First-principles data

According to r2SCAN, B19 PtV (+0.8% uniaxial strain parallel to [010]) has a lowest optical phonon at the zone centre (negative if imaginary) of 73.27 cm⁻¹. According to r2SCAN, ordered In2SnTe0.5S0.5 (No. 82) (keeping the Ga4Sn2TeS lattice) has a lowest optical phonon at the zone centre (negative if imaginary) of -37.99 cm⁻¹. At the PBEsol level, Pd2La2Si (No. 71) shows a lowest optical phonon at the zone centre (negative if imaginary) of 77.61 cm⁻¹, an electron-phonon coupling constant λ of 0.304 and an electrons' mean free path at 300 K of 6.261 nm. According to PBEsol, SrAu3 (R-3m) has a lowest optical phonon at the zone centre (negative if imaginary) of 37.57 cm⁻¹, a resistivity from phonons at 300 K (in the basal plane) of 19.82 μΩ cm, a resistivity from phonons at 300 K (along c) of 103.4 μΩ cm, an electron-phonon coupling constant λ of 0.726 and an electrons' mean free path at 300 K of 6.239 nm. According to PET-OMat-S (machine-learned potential), AlNb2N (No. 194) has a lowest optical phonon at the zone centre (negative if imaginary) of 82.16 cm⁻¹. At the PET-OMAD-S (machine-learned potential) level, CrB-type VB ((100) plane strained biaxially by +2.4%, remaining dimensions unchanged) shows a lowest optical phonon at the zone centre (negative if imaginary) of 263.3 cm⁻¹. According to EAM (force field), Mo3Ta (No. 71) (shear strain of +4.5% between the [010] and [001] directions) has a lowest optical phonon at the zone centre (negative if imaginary) of 133.2 cm⁻¹. According to PBEsol, NaZnAs (P63mc) has a lowest optical phonon at the zone centre (negative if imaginary) of 86.57 cm⁻¹. At the PET-OMAD-S (machine-learned potential) level, Cu2Pt3 (P-3m1) shows a lowest optical phonon at the zone centre (negative if imaginary) of 80.41 cm⁻¹. At the PET-OMat-S (machine-learned potential) level, MoTi3C2As2 (No. 156) shows a lowest optical phonon at the zone centre (negative if imaginary) of 114.0 cm⁻¹. According to r2SCAN, ZrCu2 (P21/m) (on the lattice of ZrGe2) has a lowest optical phonon at the zone centre (negative if imaginary) of 34.76 cm⁻¹. At the PET-OMat-S (machine-learned potential) level, Au4SrP2 (No. 166) shows a lowest optical phonon at the zone centre (negative if imaginary) of -58.83 cm⁻¹. According to PET-MAD-S 1.6 (machine-learned potential), LiCs2OCl (No. 123) has a lowest optical phonon at the zone centre (negative if imaginary) of -33.91 cm⁻¹. Experimentally, CaAl2O4 (P21/c) has a refractive index of 1.643 (at 589 nm). At the PBEsol level, CaAl2O4 (P21/m) shows a lowest optical phonon at the zone centre (negative if imaginary) of 151.5 cm⁻¹, a mean electronic relative permittivity of 3.315 and a long-wavelength refractive index (mean over directions) of 1.821. At the PET-OMat-S (machine-learned potential) level, GaNi2Pd (No. 123) shows a lowest optical phonon at the zone centre (negative if imaginary) of 112.4 cm⁻¹. According to PET-MAD-S 1.6+D3(BJ) (machine-learned potential), Bi2SrO4 (No. 12) (+1% uniaxial strain parallel to [001]) has a lowest optical phonon at the zone centre (negative if imaginary) of 35.68 cm⁻¹.